- initially bare wurtzite ZnO(10-10), then modified (O replaced by 2 Cl: 0.7 per nm²), recoil ejection of ZnCl from the surface, kick along the outward normal to the group ZnCl as a whole with ligands that it shared with its neighbours, which has 2 Zn-O, 1 Zn-Cl and 1 Cl-Zn bonds to the surface and whose Zn lies 1.71 Å below the highest atom, 1.34 nm² cell at 0 K, one trajectory after a recoil of 7.225 eV, the departing fragment being the kicked atoms with any ligands that hung on them, less any that have broken away: r2SCAN molecular dynamics (remark: may be off, as the trajectory didn't conserve energy well) m<sub>sph</sub> of the departing fragment at t = 15.16 fs 0.00 μB, m<sub>sph</sub> of the departing fragment at t = 31.61 fs 0.00 μB, m<sub>sph</sub> of the departing fragment at t = 49.61 fs 0.00 μB, m<sub>sph</sub> of the departing fragment at t = 70.61 fs 0.00 μB, m<sub>sph</sub> of the departing fragment at t = 103.6 fs 0.00 μB, m<sub>sph</sub> of the departing fragment at t = 157.6 fs 0.00 μB
- thermal atomic layer deposition of ZrSi<sub>2</sub> on Si-terminated ZrSi<sub>2</sub>(021) (cell setting c < a < b) using ZrF<sub>4</sub> followed by SiH<sub>3</sub>Cl, doses: 10 Pa for 2 s then 100 Pa for 10 s, with 5 s purges: a mean-field microkinetic model on optB88-vdW//rev-vdW-DF2 (worse than guessing on published processes) (remark: this model missed its lab check; some by-products' volatility is assumed; no growth of ZrSi2, with solid ZrCl3 favoured; that may be false, as this functional puts deposition too far uphill) net Si deposition per ALD cycle at 100 °C 0.00 atoms/nm², net Zr deposition per ALD cycle at 100 °C 0.00 atoms/nm²